Simulation summary

β-N4Si3, osmium-for-silicon substitution, most stable geometry for each charge state | DD-r2SCAN (remark: the supercell may bias an open shell's anisotropy; not checked against measurements) | lowest principal value of the defect elastic dipole, q = -1, Fermi energy at the valence-band maximum (expansion positive): 1.8 eV | intermediate principal double-force moment of the defect (elastic dipole, positive = expansive), charge -1, Fermi level at the top of the valence band: 14.4 eV | largest principal value of the elastic dipole tensor in charge state -1 with the Fermi level at the VBM (positive for lattice expansion): 23.5 eV